Calculated properties

According to r2SCAN+rVV10, a Cl atom (in Cl3Ti; bonded to Ti, and to Mo of the surface) of the adsorbed product of the step TiCl4 → TiCl3* + Cl* on bare Mo(110) slab (coverage = 0.89/nm2) (remark: the product may have lower forms) has a Cl-Ti bond distance of 2.32 angstrom, a bond length between adsorbate Cl and surface Mo of 2.60 angstrom and a vertical offset Δz from the highest non-H atom of the pre-adsorption surface of 2.7 angstrom.